{"compound": "La3As2S", "space_group": "Immm", "system": "(100) surface, 8.5 Å film", "method": "DFT-r2SCAN", "mean distance to the nearest neighbour [Å]": 2.906, "distance between the film's outermost nuclei [Å]": 6.521, "shortest distance between two atoms [Å]": 2.866}
{"compound": "Ba2MgAu", "space_group": "R3m, No. 160", "system": "(11-20) surface plane, 4.7-Å-thick slab", "method": "DFT-r2SCAN", "mean distance to the nearest neighbour [Å]": 2.957, "distance between the film's outermost nuclei [Å]": 3.433, "shortest distance between two atoms [Å]": 2.689}
{"compound": "MnAuO3", "space_group": "P2_1/m, No. 11", "system": "(100) surface plane, 17.8-Å-thick slab", "method": "DFT-r2SCAN", "remark": "not the ground state", "mean distance to the nearest neighbour [Å]": 1.901, "distance between the film's outermost nuclei [Å]": 16.15, "shortest distance between two atoms [Å]": 1.669}
{"compound": "WMo3C4", "space_group": "Pmn2_1, No. 31", "system": "(100) surface plane, 5.8-Å-thick slab", "method": "DFT-r2SCAN", "mean distance to the nearest neighbour [Å]": 2.086, "distance between the film's outermost nuclei [Å]": 4.168, "shortest distance between two atoms [Å]": 2.023}
{"compound": "IrGe", "space_group": "Pnma", "system": "(100) surface, 5.6 Å film", "method": "DFT-r2SCAN", "mean distance to the nearest neighbour [Å]": 2.420, "distance between the film's outermost nuclei [Å]": 4.806, "shortest distance between two atoms [Å]": 2.414}
{"compound": "ZrNb4Mn5", "space_group": "P4/mmm, No. 123", "system": "(110) surface plane, 6.5-Å-thick slab", "method": "DFT-PBEsol", "mean distance to the nearest neighbour [Å]": 2.566, "distance between the film's outermost nuclei [Å]": 4.761, "shortest distance between two atoms [Å]": 2.488}
{"compound": "SnGeTe3", "space_group": "P-31m, No. 162", "system": "two-dimensional crystal, layer count 3", "method": "r2SCAN+rVV10", "mean distance to the nearest neighbour [Å]": 2.648, "height between the outermost atoms [Å]": 18.42, "mean spacing of the layers [Å]": 7.209}
{"compound": "AgCrP2S6 (silver chromium thiophosphate)", "space_group": "P2/c, No. 13", "system": "two-dimensional crystal, layer count 2", "method": "r2SCAN+rVV10", "remark": "not the ground state", "mean distance to the nearest neighbour [Å]": 2.125, "height between the outermost atoms [Å]": 10.29, "mean spacing of the layers [Å]": 6.537}
{"compound": "MgCdHgS3", "system": "slab model of the (010) surface, film thickness ca. 8 Å, Miller indices {100} in the underlying tetragonal lattice, Te substitution at the outermost S positions", "method": "DFT-PBEsol", "mean distance to the nearest neighbour [Å]": 2.524, "height between the outermost atoms [Å]": 7.684, "distance from a replaced site to the nearest atom of the rest of the film [Å]": 2.690}
{"compound": "In2GaP2As", "space_group": "I-4m2, No. 119", "system": "(100) surface plane, 6.1-Å-thick slab", "method": "DFT-HSE06", "mean distance to the nearest neighbour [Å]": 2.481, "distance between the film's outermost nuclei [Å]": 4.810, "shortest distance between two atoms [Å]": 2.367}
{"compound": "Cd2ZnS3", "space_group": "Pmn2_1, No. 31", "system": "(010) surface plane, 12.1-Å-thick slab", "method": "DFT-HSE06", "mean distance to the nearest neighbour [Å]": 2.416, "distance between the film's outermost nuclei [Å]": 10.45, "shortest distance between two atoms [Å]": 2.356}
{"compound": "LaRu2GeP", "space_group": "I4mm", "system": "(100) surface, 8.3 Å film", "method": "DFT-r2SCAN", "mean distance to the nearest neighbour [Å]": 2.464, "distance between the film's outermost nuclei [Å]": 6.689, "shortest distance between two atoms [Å]": 2.254}
{"compound": "Sc5CN4", "space_group": "I4/m, No. 87", "system": "(110) surface plane, 10.1-Å-thick slab", "method": "DFT-r2SCAN", "mean distance to the nearest neighbour [Å]": 2.136, "distance between the film's outermost nuclei [Å]": 9.045, "shortest distance between two atoms [Å]": 2.043}
{"compound": "TaMoReSe6", "space_group": "Cm, No. 8", "system": "two-dimensional crystal, layer count 2", "method": "HSE06+D3", "mean distance to the nearest neighbour [Å]": 2.507, "height between the outermost atoms [Å]": 10.00, "mean spacing of the layers [Å]": 6.636}
{"compound": "TaSi2C3", "space_group": "P3m1, No. 156", "system": "(11-20) surface plane, 8.5-Å-thick slab", "method": "DFT-r2SCAN", "mean distance to the nearest neighbour [Å]": 1.798, "distance between the film's outermost nuclei [Å]": 7.358, "shortest distance between two atoms [Å]": 1.391}
{"compound": "YbZnSn", "space_group": "P6_3mc, No. 186", "system": "(11-20) surface plane, 9.2-Å-thick slab", "method": "DFT-r2SCAN", "mean distance to the nearest neighbour [Å]": 2.803, "distance between the film's outermost nuclei [Å]": 7.205, "shortest distance between two atoms [Å]": 2.711}
{"compound": "K2Li2HfSe4", "space_group": "C2/m, No. 12", "system": "(010) surface plane, 8.0-Å-thick slab", "method": "DFT-HSE06", "mean distance to the nearest neighbour [Å]": 2.649, "distance between the film's outermost nuclei [Å]": 6.851, "shortest distance between two atoms [Å]": 2.413}
{"compound": "WCr2", "space_group": "I4/mmm, No. 139", "system": "(001) surface plane, 4.4-Å-thick slab", "method": "DFT-PBEsol", "mean distance to the nearest neighbour [Å]": 2.569, "distance between the film's outermost nuclei [Å]": 3.006, "shortest distance between two atoms [Å]": 2.569}
{"compound": "HgZnS2", "space_group": "Pna21", "system": "(100) surface, 10.2 Å film", "method": "DFT-HSE06", "mean distance to the nearest neighbour [Å]": 2.344, "distance between the film's outermost nuclei [Å]": 8.575, "shortest distance between two atoms [Å]": 2.230}
{"compound": "ScZr3Ru4", "space_group": "R-3m, No. 166", "system": "(10-10) surface plane, 5.3-Å-thick slab", "method": "DFT-r2SCAN", "mean distance to the nearest neighbour [Å]": 2.580, "distance between the film's outermost nuclei [Å]": 3.776, "shortest distance between two atoms [Å]": 2.529}
{"compound": "rutile ruthenia", "system": "(110) surface plane, 15.8-Å-thick slab", "method": "DFT-r2SCAN", "mean distance to the nearest neighbour [Å]": 1.922, "distance between the film's outermost nuclei [Å]": 15.04, "shortest distance between two atoms [Å]": 1.858}
{"compound": "MgZr5Zn4", "space_group": "P4/mmm, No. 123", "system": "(101) surface plane, 13.0-Å-thick slab", "method": "DFT-r2SCAN", "mean distance to the nearest neighbour [Å]": 2.855, "distance between the film's outermost nuclei [Å]": 12.23, "shortest distance between two atoms [Å]": 2.768}
{"compound": "CoI3", "space_group": "C2/m, No. 12", "system": "two-dimensional crystal, layer count 3", "method": "r2SCAN+rVV10", "mean distance to the nearest neighbour [Å]": 2.590, "height between the outermost atoms [Å]": 15.90, "mean spacing of the layers [Å]": 6.481}
{"compound": "Sc6Se2S3", "space_group": "C2/m, No. 12", "system": "(010) surface plane, 11.0-Å-thick slab", "method": "DFT-r2SCAN", "mean distance to the nearest neighbour [Å]": 2.568, "distance between the film's outermost nuclei [Å]": 9.546, "shortest distance between two atoms [Å]": 2.501}
{"compound": "Pb3CdSnTe5", "space_group": "Cm, No. 8", "system": "(010) surface plane, 6.7-Å-thick slab", "method": "DFT-HSE06", "mean distance to the nearest neighbour [Å]": 2.895, "distance between the film's outermost nuclei [Å]": 4.647, "shortest distance between two atoms [Å]": 2.696}
{"compound": "PdNiCuIn2", "space_group": "P3m1, No. 156", "system": "(11-20) surface plane, 6.4-Å-thick slab", "method": "DFT-r2SCAN", "mean distance to the nearest neighbour [Å]": 2.546, "distance between the film's outermost nuclei [Å]": 4.567, "shortest distance between two atoms [Å]": 2.466}
{"compound": "Ga5N2P3", "space_group": "Imm2, No. 44", "system": "(100) surface plane, 7.1-Å-thick slab", "method": "DFT-HSE06", "mean distance to the nearest neighbour [Å]": 2.071, "distance between the film's outermost nuclei [Å]": 6.345, "shortest distance between two atoms [Å]": 1.868}
{"compound": "Hf3P", "space_group": "Cmcm, No. 63", "system": "(010) surface plane, 15.4-Å-thick slab", "method": "DFT-r2SCAN", "mean distance to the nearest neighbour [Å]": 2.677, "distance between the film's outermost nuclei [Å]": 13.98, "shortest distance between two atoms [Å]": 2.647}
{"compound": "Pb5Se4Te", "space_group": "Immm", "system": "(010) surface, 9.3 Å film", "method": "DFT-r2SCAN", "mean distance to the nearest neighbour [Å]": 3.023, "distance between the film's outermost nuclei [Å]": 6.473, "shortest distance between two atoms [Å]": 2.959}
{"compound": "CaZn2AlSi", "system": "slab model of the (100) surface, film thickness ca. 12 Å, Miller indices {100} in the underlying tetragonal lattice, Sr substitution at the outermost Ca positions", "method": "DFT-PBEsol", "mean distance to the nearest neighbour [Å]": 2.595, "height between the outermost atoms [Å]": 10.48, "distance from a replaced site to the nearest atom of the rest of the film [Å]": 3.185}
{"compound": "Ag2CdSiS3Se", "space_group": "Cm, No. 8", "system": "(010) surface plane, 15.7-Å-thick slab", "method": "DFT-HSE06", "mean distance to the nearest neighbour [Å]": 2.297, "distance between the film's outermost nuclei [Å]": 15.59, "shortest distance between two atoms [Å]": 2.059}
{"compound": "Ti3RhPt2", "system": "slab model of the (110) surface, film thickness ca. 8 Å, Miller indices {110} in the underlying tetragonal lattice, Ni substitution at the outermost Pt positions", "method": "DFT-PBEsol", "mean distance to the nearest neighbour [Å]": 2.558, "height between the outermost atoms [Å]": 6.064, "distance from a replaced site to the nearest atom of the rest of the film [Å]": 2.486}